First-principles data

bare Rh(111), surface Rh atom (bonded to H and 9 Rh, and to P of the adsorbate; 0.1 Å above the adsorbate-free surface's top heavy atom; one of 2 alike) beside reacted PH3 (split into HP (on Rh) and 2 × H (on Rh)), coverage 1.01 per nm² / r²SCAN+rVV10 (remark: other products may be lower) / bond length Rh-H: 1.79 Å / shortest bond length Rh-Rh: 2.68 Å / longest bond length Rh-Rh: 2.80 Å / bond length Rh-P (to the adsorbate): 2.20 Å